Computed values

When 3C-Ag (under an applied pressure of 6 GPa) is calculated with GGA-PBE, the electronic density of states near the Fermi level (within about 0.2 eV) is 0.264 states/eV per atom and the Fermi-surface average of vF is 14.20 10⁵ m/s.